one-shot HSE06 on r2SCAN+rVV10 orbitals and geometries run on freestanding (011)-oriented monoclinic Hf0.5Zr0.5O2 (P21/c) thin film with a thickness of 8 cation layers, Hf and Zr in alternate planes, with 2 H2O taken up on each face per 38 Å² cell (remark: this method missed its lab check; sensitive to the arrangement of H; the k-mesh can miss a band edge) finished: ionization energy from the bulk VBM at the surface with the higher vacuum level = 7.56 eV, ionization energy from the bulk VBM at the surface with the lower vacuum level = 7.44 eV
one-shot HSE06 on r2SCAN+rVV10 orbitals and geometries run on a free-standing (010) film of 6 cation layers cut from non-polar orthorhombic (Pbcn) HfO2, indexed on a 4.9 × 5.7 × 5.2 Å cell, bare (remark: not checked against measurements; the k-mesh can miss a band edge) finished: two-surface average ionization energy (IE) = 8.08 eV, mean of the top- and bottom-surface EAs = 2.17 eV, calculated energy gap (counting any surface states) = 5.91 eV
one-shot HSE06 on r2SCAN+rVV10 orbitals and geometries run on freestanding ZrO2 membrane with (011) faces and 5 cation layers, derived from the polar oIII polymorph (Pca2_1), polar axis c, bare (remark: not checked against measurements; it may have no barrier to the lower form; only metastable; the k-mesh can miss a band edge) finished: ionization potential of the positively poled surface = 5.63 eV, ionization energy (IE) at the face with negative polarization charge = 6.94 eV, E_vac − E_CBM at the positive polar face = 1.48 eV, electron affinity (negative polarization face) = 2.79 eV, calculated energy gap (counting any surface states) = 4.15 eV